First-principles data

## Ru2Al3 (I4/mmm), Ge on Ru's site, rich limits set by the pure elements or spontaneous vacancies, ignoring other compounds
optB86b-vdW on r2SCAN geometries results
remark: not checked against measurements
solution energy (Ru-rich, Ge from bulk Ge): 2.24 eV
solution energy (Al-rich, Ge from bulk Ge): 0.57 eV

## TiC (Fm-3m), S interstitial defect, lowest-energy site, S referenced to H2S with H2 as by-product
PBEsol on rescaled r2SCAN geometries results
remark: not checked against measurements; the lowest interstitial has a host atom off its site, which may take a high barrier to reach; in the undisturbed crystal it would dissolve less, bind to vacancies much more strongly and perhaps move faster
solution energy (without zero-point energy): 2.88 eV
solution energy (with zero-point energy from r2SCAN): 2.82 eV

## α-cristobalite SiO2(101) with 4.9 single silanols per nm², band of the torsion of OH bonded to Hf (one mode per cell) at the reacting site after the step Hf-O-H* + Ti(OMe)4 → Hf-O-Ti(OMe)3* + MeOH (earlier: HfCl4 binds at O-H and loses Cl as HCl, then H2O replaces the grafted group's Cl with OH, releasing HCl (three times)), 1.6 nm² cell
GGA-PBEsol results
remark: such values missed their lab check in r2SCAN+rVV10; the product may have lower forms; less sure, as it couples to atoms that were held
harmonic wavenumber: 367 cm-1

## diamond-cubic Ge, substitutional In impurity complexed with a substitutional N impurity, at the measured lattice, charge -1, spin 1/2, about C3v symmetry, nucleus: Ge with 4 Ge at 2.45 to 2.47 Å, 6.36 Å from the atom with the most spin, mean of 6 alike
PBEsol on HSE06 geometries results
remark: the cell is far too small for this state; sensitive to the k-mesh; the isotropic part lacks core polarization
isotropic ⁷³Ge hyperfine coupling a: -16.3 MHz
axial ⁷³Ge hyperfine coupling b (A∥ = a + 2b): -0.33 MHz